First-principles data

α-Mg3Bi2 (space group P-3m1) was studied in r²SCAN, where its heat of formation equals -0.32 eV/atom. Experiment gives it a formation enthalpy of -126.8 kJ/mol.
Within r²SCAN, the (100) surface plane of NaAl<sub>4</sub>W<sub>3</sub>Re<sub>4</sub>O<sub>27</sub> (space group Pc) is found to have a specific surface energy of 0.99 J m-2.
ZrW3O8 (space group P3m1) was studied in r2SCAN+U, where its shear modulus of elasticity equals 111 GPa and its Young modulus equals 284 GPa.
Ba6Gd2Mo3O18 (space group R-3) was studied in HSE, where its calculated band-gap energy equals 3.32 eV.
Within r2SCAN+D4, Ge2SiAs (space group R-3) is found to have a calculated band-gap energy of 0.65 eV.
Within r²SCAN, FePdP (space group P4/nmm) is found to have a cell volume per atom of 13.8 Å3/atom.
Within r²SCAN, Sc4HfP5 (space group P63/mmc) is found to have a net magnetic moment μ of 0.00 μB/atom.
Within Boltzmann equation in r2SCAN+rVV10, TlCu<sub>3</sub>In<sub>6</sub>SiTe<sub>13</sub> (space group P1) is found to have a proportion of κ<sub>L</sub> due to wave-like phonon tunnelling at 300 K (Boltzmann equation, r2SCAN) of 12.00 %, a κ<sub>L</sub>,max/κ<sub>L</sub>,min at 300 K (r2SCAN, BTE) of 1.24, a lowest directional κ<sub>L</sub> at 300 K (r2SCAN, phonon BTE) of 0.69 W/(m·K), an average phonon linewidth-to-frequency ratio at 300 K from the Boltzmann transport equation with r2SCAN of 2.00 % and a r²SCAN+rVV10 κ<sub>l</sub>,avg at T = 300 K of 0.77 W/(m·K).
Within r²SCAN, CsWO3 (space group Pm-3m) (remark: the magnetic order is undecided) is found to have a largest atom-resolved magnetic moment of 0.05 μ_B, a μ<sub>0M</sub> of 0.02 T, a magnitude of the spin polarization at the Fermi level of 3 % and a ferromagnetic stabilization energy relative to the lowest competing magnetic order of 1 meV per magnetic atom.
Within r²SCAN, brownmillerite-type Sr<sub>2</sub>Fe<sub>2</sub>O<sub>5</sub> (space group Ima2) is found to have a net magnetic moment μ of 0.00 μB/atom.
holmium dodecaboride (HoB<sub>12</sub>) (space group Fm-3m) was studied in anisotropic Eliashberg theory in r2SCAN, where its superconducting transition temperature from anisotropic Eliashberg theory with the r2SCAN functional equals 0.0 K.
Cs<sub>3</sub>Sc(PO<sub>4</sub>)<sub>2</sub> (space group P-3m1) was studied in r2SCAN, of the electrons alone, at long wavelengths, where its linear birefringence equals 0.064 and its n equals 1.737.